First-principles data

hybrid DFT (HSE06) predicts that rhombohedral Sn2Pd3Sc2(11-20) surface (#160) (t_film = 11.3 Å) (remark: doubtful: it includes the strain energy of another functional's geometry) has a surface energy γ of 1.28 J/m2.
DFT (r2SCAN) gives tetragonal Al2AuZr2(100) surface (#127) (t_film = 16.4 Å) a surface energy γ of 1.90 J/m2.
SOGGA predicts that tetragonal GaScY(100) surface (#129) (t_film = 12.7 Å) (remark: doubtful: it includes the strain energy of another functional's geometry) has a surface energy γ of 1.32 J/m2.
SevenNet-0 (machine-learned potential) predicts that tetragonal RhNb2(100) surface (#140) (t_film = 6.2 Å) has a surface energy γ of 2.10 J/m2.
hybrid DFT (HSE06) predicts that the (100) surface of Pt2AgGa2 (P4/mbm) (3.7 Å film) (remark: doubtful: it includes the strain energy of another functional's geometry) has a surface energy γ of 1.52 J/m2.
hybrid DFT (HSE06) predicts that tetragonal Nb2HfSi2(100) surface (#127) (t_film = 6.8 Å) (remark: doubtful: it includes the strain energy of another functional's geometry) has a surface energy γ of 2.88 J/m2.
DFT-PBEsol gives orthorhombic PtCaAs(110) surface (#26) (t_film = 11.7 Å) a surface energy γ of 1.20 J/m2.
DFT-PBEsol gives cubic SnNiNb(110) surface (#216) (t_film = 6.3 Å) a surface energy γ of 1.67 J/m2.